formula & space group & case & functional & remark & E$_{vac}$ − E$_{F}$ [eV] \\
\hline
Sc$_{3}$Rh$_{4}$Cu & R-3m, rhombohedral & (10-10) surface, 5.1 Å thick film & HSE12 & - & 3.67 \\
AgGa$_{2}$Al$_{3}$ & C2/m, monoclinic & (010) surface, 4.3 Å thick film & r²SCAN & - & 4.44 \\
PtAg & P4/nmm & (110) surface, 5.9 Å film & HSE06 & - & 4.67 \\
TiNiCuAl & F-43m, cubic & (110) surface, 8.3 Å thick film & LDA & - & 4.53 \\
TiMoGe4 & - & (110) film, about 8 Å thick (on the ordered crystal's own axes) & PBEsol & - & 4.26 \\
Fe3Al & - & (10-10) film, about 9 Å thick ({10-10} on the underlying hexagonal axes), with Mn for the outermost Fe & HSE06 & doubtful & 4.61 \\
BaAg$_{2}$VS$_{4}$ & I222, orthorhombic & (010) surface, 3.5 Å thick film & LDA+SOC & - & 4.44 \\
Sc2Ru3Al & Cmmm & (100) surface, 6.5 Å film & r²SCAN+SOC & - & 4.35 \\
Ca$_{4}$Al$_{2}$N & I4$_{1}$/amd, tetragonal & (110) surface, 5.1 Å thick film & r²SCAN+D3(BJ)-ATM & - & 2.44 \\
ScAlGe & P4/nmm, tetragonal & (100) surface, 15.4 Å thick film & BEEF-vdW & - & 4.03 \\
MnFeAl2 & Fm-3m & (110) surface, 6.1 Å film & optPBE-vdW & - & 4.81 \\
Rh$_{5}$Ge$_{3}$ & Pbam, orthorhombic & (100) surface, 8.1 Å thick film & PBEsol & - & 4.60 \\
BiSbSeTe$_{2}$ & - & bromine substitutional on tellurium ($\mathrm{Br_{Te}}$) (next to 3 Bi) in a sheet, 12.5% Br doping & HSE06 & doubtful & 4.19 \\
CaMg$_{5}$Cu$_{2}$ & Immm, orthorhombic & (010) surface, 4.1 Å thick film & HSE06 & - & 3.11 \\
NbWPd$_{2}$Si$_{2}$ & P2$_{1}$/m, monoclinic & (010) surface, 5.5 Å thick film & r²SCAN+SOC & - & 4.57 \\
Nb3TiC2Ge2 & P3m1 & (11-20) surface, 4.7 Å film & HSE06 & - & 3.78 \\
Hf2TaSe3Te3 & Cm & sheet, 2 layers & rVV10 & - & 4.82 \\
Hf$_{2}$AlN MAX phase & - & (11-20) surface, 7.9 Å thick film & optB86b-vdW & - & 3.56 \\
BaAg$_{2}$Sb$_{2}$ & P4/nmm, tetragonal & (110) surface, 4.8 Å thick film & optB88-vdW & - & 3.95 \\
Mg5Rh6Cu & Immm & (001) surface, 6.5 Å film & HSE12 & - & 4.50 \\
HfCu$_{2}$Al & P6$_{3}$/mmc, hexagonal & (10-10) surface, 7.2 Å thick film & rev-vdW-DF2 & - & 4.22 \\
Y$_{4}$AgAl$_{3}$ & P4/mmm, tetragonal & (110) surface, 12.6 Å thick film & HSE06 & - & 3.48 \\
CaP3 & C2/m & (110) surface, 10.6 Å film & PBEsol & - & 3.96 \\
NiCu & R-3m & (10-11) surface, 4.3 Å film & LDA & - & 4.93 \\
W3Ag & Immm & (010) surface, 8.8 Å film & optB88-vdW & - & 5.13 \\
Mg$_{2}$Ni$_{4}$C & I4$_{1}$/amd, tetragonal & (001) surface, 16.8 Å thick film & BEEF-vdW & - & 4.15 \\
LaCoGe$_{2}$ & Cmcm, orthorhombic & (001) surface, 8.4 Å thick film & PBEsol & - & 3.97 \\
Ta$_{2}$PtPd$_{4}$ & C2/m, monoclinic & (100) surface, 8.9 Å thick film & PBEsol+SOC & - & 4.59 \\
AuCu$_{2}$Zn & I4/mmm, tetragonal & (100) surface, 5.6 Å thick film & PBEsol & - & 4.67 \\
ScAgCuIn & F-43m, cubic & (110) surface, 11.5 Å thick film & HSE06 & - & 4.14 \\
GdCu2In & - & (110) film, about 9 Å thick & PBEsol & - & 3.50 \\
Mg2YCu2Ge2 & R-3m & (11-20) surface, 6.3 Å film & PBEsol & doubtful: the cells may differ in a second way, such as a distortion that only some of them made, so their differences needn't come from the stated change & 4.22 \\